Calculated properties

crystal, space group, method, remark, highest optical phonon frequency at Γ [cm-1]
tetragonal WRh, #123, DFT (PBEsol), without LO-TO splitting, 184